Neutral S on the Se site (site 2 of 3) in Mo$_{2}$S$_{5}$Se$_{3}$Ta$_{2}$ (P3m1) (simulation box of 48 atoms) was studied in DFT (LDA) (remark: doubtful: the cells may differ in a second way, such as a distortion that only some of them made, so their differences needn't come from the stated change), where its DOS near E$_{F}$ (about ±0.4 eV) equals 0.359 states/eV per atom.